HSE06 on r²SCAN geometries run on non-crystalline In-Ga oxide of metal composition In:Ga = 2:1, O atom (bonded to 3 In and 1 Ga; 3.35 Å from the defect) at an O vacancy (charge +2; the missing O was bonded to 4 In; nearest metals In at 2.1 Å, In at 2.2 Å, In at 2.4 Å, In at 2.7 Å and In at 3.2 Å) (remark: such values missed their lab check; a learned potential made the glass) finished: NQCC C_Q for ¹⁷O = 1.89 MHz
HSE06 on r²SCAN geometries run on non-crystalline Ga-Zn oxide of metal composition Ga:Zn = 5:1, O atom (bonded to 3 Ga; 3.18 Å from the defect) at an O vacancy (charge +2; the missing O was bonded to 3 Ga; nearest metals Ga at 1.8 Å, Ga at 2.4 Å, Ga at 2.6 Å, Ga at 2.9 Å and Ga at 3.3 Å) (remark: such values missed their lab check; a learned potential made the glass; includes a lasting rearrangement of the glass) finished: NQCC C_Q for ¹⁷O = 6.03 MHz
HSE06 on r²SCAN geometries run on amorphous In-Ga-Zn oxide (In:Ga:Zn = 3:2:1), O atom (bonded to 3 In and 1 Zn at 2.11 to 2.25 Å), defect-free, quenched sample 7 (remark: such values missed their lab check; a learned potential made the glass) finished: NQCC C_Q for ¹⁷O = 3.08 MHz
HSE06 on r²SCAN geometries run on non-crystalline Ga-Zn oxide of metal composition Ga:Zn = 2:1, O atom (bonded to 2 Ga and 1 Zn at 1.85 to 2.00 Å) (the higher in coupling of 2 such), undefected host, quenched structure no. 8 (remark: such values missed their lab check; a learned potential made the glass) finished: NQCC C_Q for ¹⁷O = 6.12 MHz
HSE06 on r²SCAN geometries run on amorphous In-Ga-Zn oxide (In:Ga:Zn = 2:3:1), O atom (bonded to 2 Ga and 1 Zn; 3.76 Å from the defect) at an O vacancy holding one H (charge +1; as H on metal; the missing O was bonded to 2 Ga and 1 Zn; nearest metals Ga at 1.7 Å, Zn at 2.2 Å, Ga at 2.2 Å, Zn at 2.8 Å and Ga at 3.2 Å) (remark: such values missed their lab check; a learned potential made the glass; includes a lasting rearrangement of the glass) finished: NQCC C_Q for ¹⁷O = 4.16 MHz
HSE06 on r²SCAN geometries run on non-crystalline In-Zn oxide of metal composition In:Zn = 1:3, O atom (bonded to 1 In and 3 Zn; 2.87 Å from the defect) at interstitial H (charge -1; as H on metal; nearest metals Zn at 1.6 Å, Zn at 1.9 Å, In at 2.2 Å, Zn at 3.0 Å and Zn at 3.1 Å) (remark: such values missed their lab check; a learned potential made the glass; usually not the lowest form at this charge) finished: NQCC C_Q for ¹⁷O = 1.19 MHz
r²SCAN run on non-crystalline In-Ga oxide of metal composition In:Ga = 1:5, O atom (bonded to 3 Ga; 2.79 Å from the defect) at an O vacancy holding two H (charge +2; as one H on metal and a hydroxyl; the missing O was bonded to 3 Ga; nearest metals Ga at 1.8 Å, Ga at 2.1 Å, Ga at 2.1 Å, Ga at 3.1 Å and Ga at 3.6 Å) (remark: such values missed their lab check; a learned potential made the glass) finished: NQCC C_Q for ¹⁷O = 4.23 MHz, quadrupolar asymmetry parameter ηQ = 0.39
LAK on r²SCAN geometries run on amorphous In-Zn oxide (In:Zn = 2:1), O atom (bonded to 2 In and 2 Zn; 3.02 Å from the defect) at interstitial H (charge +1; as a hydroxyl; nearest metals Zn at 2.4 Å, Zn at 2.5 Å, In at 2.6 Å, Zn at 2.6 Å and Zn at 3.0 Å) (remark: such values missed their lab check; a learned potential made the glass) finished: NQCC C_Q for ¹⁷O = -2.02 MHz